Computed values

ZnCO3 (zinc carbonate) [#91] / DFT (r2SCAN) / theoretical E_g^dir: 5.37 eV
Ca8Sb5O2I [#97] / DFT (r2SCAN) / bulk modulus: 35 GPa
ZnMoO4 (zinc molybdate) [#13], (010) facet / r2SCAN+U+rVV10 / E_vac − E_VBM: 7.38 eV
BeLa7Ca16Sb8O48 [#1] / r2SCANh / formation enthalpy: -2.79 eV per atom
ordered Ta0.25Nb1.75O5 [#71] / DFT (r2SCAN) / formation enthalpy: -2.90 eV per atom
In3Te2(01-12) [#166] / RPBE / work function: 4.14 eV
Mg12Zn3ReTe16 [I-43m] / r2SCAN+rVV10 / crystallographic density D_x: 4.37 g/cc / formation energy with respect to competing phases: 132 meV per atom / cohesive energy (E_coh): 3.09 eV per atom
AlBe2LiTe4 [#7] / DFT (r2SCAN) / bulk modulus: 44 GPa
In2BeSiO6 [#5] / DFT (r2SCAN) / formation enthalpy: -2.37 eV per atom
SiNF [R3m] / r2SCAN+rVV10 / magnetic moment per atom: 0.00 μB/atom
PbCaN [#129] / r2SCAN+rVV10 / theoretical band gap E_g: 0.00 eV
Pb8Te [#139] / r2SCAN+rVV10 / crystal elongation from the Wulff construction: 1.05 / flatness of the equilibrium crystal shape: 1 / weighted surface energy γ̄ (Wulff shape): 0.44 J/m² / formation energy of a 5 nm nanoparticle: 0.091 eV per atom / ECS sphericity: 0.98